WC run on Cs₆CuAgO₂ (P6̄m2) (remark: doubtful: it includes the strain energy of another functional's geometry) finished: E_mix (ref. Cs₃AgO and Cs₃CuO, both P63/mmc) = 0.234 meV/atom